Computed values

monoclinic HfZr<sub>5</sub>N<sub>6</sub>(010) slab (C2/m), 4.8 Å film by PBEsol => mean distance to the nearest neighbour 2.199 Å, distance between the film's outermost nuclei 3.063 Å, shortest distance between two atoms 2.188 Å
Ni2Si (Pnma) by revPBE => theoretical band gap 0.00 eV [observed: band gap = 0 eV (metallic, no gap)]